First-principles data

crystal; system; functional; remark; isotropic Mo-95 hyperfine coupling of the atom with the most spin (charge state 0) [MHz]
Mo_Si substitutional defect near the interface of amorphous SiO₂ on 1L MoS₂; within a-SiO₂, 4.2 Å beyond interface 2, first shell of 4 O; HSE06+D3(BJ); "one site in one model; this method missed its lab check"; 87.0